Calculations on a surface Si atom (bonded to 3 Si, and to C of the adsorbate; 0.3 Å below the adsorbate-free surface's top heavy atom) beside reacted AlHMe2 (split into CH4Al (on Si) and CH3 (on Si)) on bare Si(100), with buckled dimers (p(2×2)) (coverage 0.85 per nm²) with r2SCAN+rVV10 (remark: other products may be lower) yield a shortest Si–Si bond of 2.33 Å, a largest bond length d(Si–Si) of 2.41 Å and a r(Si_surf–C_ads) of 1.89 Å.